Computed values

With MACE-MPA-0 (machine-learned potential), we obtain for AuBiOS in Cmme an energy of formation of -0.7 eV/atom. With DFT (PBEsol), we obtain for CoNb2Sb in P2_1/m an energy of formation of -0.2 eV/atom. Calculations on S2Se2TaTi in C2/m with rev-vdW-DF2 yield an energy of formation of -1.2 eV/atom. Calculations on BiK2S4Y in P2/m with hybrid DFT (HSE06) yield an energy of formation of -1.5 eV/atom.